Calculated properties

Compound, Space group, System, Method, Remark, Density of states within about 0.4 eV of the Fermi level [states/eV per atom]
RhNi5Cu6, P2/m, "Fe substituting for Ni (next to 8 Cu and 4 Ni), 1 in 10", r2SCAN, doubtful, 1.016